orthorhombic Sr2IrAuIn4 (Amm2), neutral V_Ir center, simulation box of 32 atoms by DFT-r2SCAN → near-Fermi-level density of states (DOS, window half-width ≈ 0.4 eV) 0.438 states/eV per atom
trigonal K3NaFe2O8 (P-3m1), Mn_Fe center, 1 out of 4 by PBEsol+SOC → total spin moment per cell 6.992 μB, largest atomic spin magnetic moment 1.251 μB, highest atom-resolved orbital moment mL in absolute value 0.025 μB
La3NPBi (P21/m), (010) surface, 8.6 Å film by optPBE-vdW (remark: doubtful: it includes the strain energy of another functional's geometry) → surface energy per unit area 0.97 J m-2
NaPd3Si2 (Imm2), neutral Si vacancy (site 1 of 2), 36-atom cell, from the pure elements by DFT-r2SCAN → formation energy 1.95 eV
triclinic Co3Cu3Al8 (P-1), neutral V_Co center (13-fold site), vs. pure elements, 28 atoms/cell by DFT-PBEsol (remark: doubtful: it relaxed to a cell whose proportions differ from the given one's by over 8%) → formation energy 1.30 eV
Pb3S2I2, (110)-oriented film, roughly 12 angstroms thick, using the ordered phase's crystallographic axes by DFT-HSE06 → theoretical lowest direct bandgap 2.355 eV
RuCoNi6Si8 (Pm) by DFT-r2SCAN → lattice parameter a 5.854 angstrom, b lattice parameter 3.111 angstrom, c-axis lattice parameter 10.60 angstrom
tetragonal Ta3Mo5 (I4mm), (100) face, 9.0 Å thick film by DFT-HSE06 (remark: doubtful: it includes the strain energy of another functional's geometry) → surface energy per unit area 3.10 J m-2
trigonal Sr2CdO3 (P-3m1), (10-10) face, 15.4 Å thick film by DFT (LDA) (remark: doubtful: the cells may differ in a second way, such as a distortion that only some of them made, so their differences needn't come from the stated change) → electron affinity (EA) 2.59 eV
monoclinic copper selenate (C2/c) by DFT-r2SCAN → lattice parameter a 7.894 angstrom, b lattice parameter 5.688 angstrom, c-axis lattice parameter 7.679 angstrom
hexagonal Hf4GePN2 (P-6m2), (11-20) face, 4.9 Å thick film by PET-MAD-S 1.6 (machine-learned potential) → surface energy per unit area 2.03 J m-2
rhombohedral Ca2BiI (R-3m), S_I center, 1 out of 7 by DFT-PBEsol → theoretical largest spacing between adjacent energy levels near the Fermi level 0.585 eV, theoretical ε(lowest unoccupied) − ε(highest occupied) 0.000 eV